Simulation summary

Compound  Space group  Theory  Remark  Highest Γ-point phonon frequency [cm⁻¹]
Mg5CaP4  P-3m1, no. 164  GGA-PBEsol  without LO-TO splitting  343
ZnMgSr2  R3m, no. 160  GGA-PBEsol  without LO-TO splitting  237
AgNiSrGe  P4/nmm, no. 129  PET-OMat-S (machine-learned potential)  without LO-TO splitting  247
Y5S6  C2/m, no. 12  GGA-PBEsol  without LO-TO splitting  317
CoRuCaAs2  I-4m2, no. 119  MACE-MPA-0 (machine-learned potential)  without LO-TO splitting  268
MgBaS2  Pmmn, no. 59  PET-OMat-S (machine-learned potential)  without LO-TO splitting  336
V10Mn  C2/m  GGA-PBEsol  without LO-TO splitting  278
GaCu2Ca2  C2/c, no. 15  PET-MAD-S 1.6 (machine-learned potential)  without LO-TO splitting  207
Ti5AlPb2  I4/mcm  GGA-PBEsol  without LO-TO splitting  451
GaCo2Nb2Sb  I-42d, no. 122  GGA-PBEsol  without LO-TO splitting  296
Nb2TaTiC3  R3m, no. 160  PET-OMat-S (machine-learned potential)  without LO-TO splitting  670
AgSeO3  P21/m  rVV10  without LO-TO splitting  787
SnSi3C  R3m, no. 160  GGA-PBEsol  without LO-TO splitting  729
AlCuSeTe  Cc, no. 9  GGA-PBEsol  without LO-TO splitting  347
GaAg2S3  Cc, no. 9  PET-OMat-S (machine-learned potential)  without LO-TO splitting  322
CrRuIrGa  F-43m  r²SCAN  not the ground state; without LO-TO splitting  253